Computed values

Crystal; System; Method; H-Br bond distance (bond that forms during the reaction) [Å]; H-Br MBO (bond formed on reaction)
encounter complex in the gas-phase protolytic reaction of TiBr4 with CH3CH2OH yielding Ti(CH3CH2O)Br3 and HBr; multiplicity: singlet; ωB97X-D3(BJ); 2.63; 0.03